Computed values

TiAlRu (Pmma), 2/2 SL
functional: MACE-MPA-0 (machine-learned potential)
G_H: 52.72 GPa
E_Hill: 139.7 GPa
Poisson's ratio ν_H in the Hill approximation: 0.324
longitudinal sound speed in the polycrystalline material: 5.611 km s⁻¹
shear sound speed (polycrystalline): 2.860 km s⁻¹
Debye temperature from elastic constants: 386.0 K